Simulation summary

Task: estimate the GGA-PBE result for GeAs3 (space group Im-3m) (remark: doubtful: the cell and its end members may not have kept one structure).
Answer: ΔE_mix vs. Pm-3m Ge and Pm-3m As -42.00 meV atom⁻¹